DFT results

Within PBEsol+SOC, rhombohedral HoOF is found to have a net magnetic moment μ of 1.29 μB per atom.
RhCo3Ni2 (No. 38) was studied in SevenNet-0 (machine-learned potential), where its lowest zone-center optical phonon frequency (negative if imaginary) equals 93.82 cm⁻¹.